First-principles data

Compound & Case & Method & Remark & Shortest C-Ru bond length between adsorbate and surface [angstrom] & Shortest S-Ru bond length between adsorbate and surface [angstrom] & Largest C-C bond length change, adsorbed minus free molecule [angstrom] & Largest change in d(S–H) from the free to the adsorbed molecule [angstrom] & Largest change in d(S–C) from the free to the adsorbed molecule [angstrom] \\
\hline
PhSH adsorbed on bare Ru(0001) & molecular adsorbate, areal density 0.99 nm⁻² & r2SCAN+rVV10 & at best metastable, as a reacted form is lower in r2SCAN+rVV10 & 2.12 & 2.35 & 0.057 & 0.038 & 0.027 \\